DFT results

When the (001) surface of Ba2CuP2O8 in C2/m (19.8 Å film) is calculated with PBEsol+DMFT (remark: not the ground state), the largest persistent d-electron local moment in the paramagnet is 0.859 Bohr magnetons and the largest instantaneous d-shell magnetic moment is 0.938 Bohr magnetons.
We ran PBEsol+DMFT on the palladium copper antimonide Pd5Cu2Sb in I4/mmm and found that its largest persistent d-electron local moment in the paramagnet is 0.021 Bohr magnetons, its largest instantaneous d-shell magnetic moment is 0.664 Bohr magnetons and its m*/m_band is 1.028.